Calculated properties

p(2×2) asymmetric-dimer reconstruction of clean Ge(100), surface Ge atom (bonded to 3 Ge, and to Cl of the adsorbate; 0.6 Å below the adsorbate-free surface's top heavy atom; one of 2 alike) beside the adsorbed product of the step TiCl4 → TiCl3* + Cl*, surface coverage 0.78 nm⁻² by r²SCAN on r²SCAN+rVV10 geometries (remark: the product may have lower forms) -> ground-state q_Bader(Ge) 0.44 e, Bader charge of Ge with the core hole (hole charge included) 0.19 e, difference between the highest and lowest initial-state Ge 3d5/2 shifts of like atoms 0.19 eV